Computed values

[optB88-vdW//rev-vdW-DF2] reaction AlCpCl2* → AlCl2* + (Cp)* on Al/Rh-terminated RhAl(110) (remark: this method puts whole depositions too far uphill): reaction energy with each species adsorbed separately = 0.01 eV
[rev-vdW-DF2//r²SCAN+rVV10] pristine TiN(100), reaction [CH3O]* + Ru(EtCp)2 → EtCp* + [CH3O]Ru(EtCp) (Ru(EtCp)2 = bis(ethylcyclopentadienyl)ruthenium) at a full inhibitor layer of trimethoxy(phenyl)silane (bound by SiPh(OMe)3 → SiC8H11O2* + CH3O*; 1.1 per nm²), 1.78 nm² supercell (remark: not checked against measurements): net reaction energy with reactants and products at infinite separation = 3.51 eV